At the optB88-vdW level, rhombohedral Bi2Se3 (external pressure of 6 GPa) shows a frequency of the lowest Γ-point optical mode (negative values denote imaginary frequencies) of 51.62 cm-1.
At the Tersoff (force field) level, Ge3Si in P3m1 (shear strain of +4.5% between the [0001] and [11-20] directions) shows a frequency of the lowest Γ-point optical mode (negative values denote imaginary frequencies) of 116.2 cm-1.
According to WC, B32 LiAl has a frequency of the lowest Γ-point optical mode (negative values denote imaginary frequencies) of 279.9 cm-1.
According to SevenNet-0 (machine-learned potential), Hf2Zr4CB5 in P3m1 has a frequency of the lowest Γ-point optical mode (negative values denote imaginary frequencies) of 74.04 cm-1.
At the PET-OMat-S (machine-learned potential) level, ZnFeO2 in P4/mmm shows a frequency of the lowest Γ-point optical mode (negative values denote imaginary frequencies) of -300.6 cm-1.
At the MACE-MPA-0+D3(BJ) (machine-learned potential) level, β-InSe (under biaxial strain of +1.6% in the (0001) plane) shows a frequency of the lowest Γ-point optical mode (negative values denote imaginary frequencies) of 17.01 cm-1.
At the DFT-LDA level, Ga2AlP2Sb in P3m1 shows a frequency of the lowest Γ-point optical mode (negative values denote imaginary frequencies) of 54.15 cm-1.
According to GGA-PBEsol, stannite Cu2CdSiTe4 in I-42m (external pressure of 4 GPa) has a frequency of the lowest Γ-point optical mode (negative values denote imaginary frequencies) of 31.80 cm-1.